Calculated properties

| Compound | Space group | Functional | Minimum first-shell distance around As [Å] | d_max from As to its first coordination shell [Å] |
|---|---|---|---|---|
| In3AlSb2As2 | C2 | hybrid DFT (HSE06) | 2.483 | 2.667 |
| In5GaAs2Sb4 | C2 | DFT (r2SCAN) | 2.533 | 2.717 |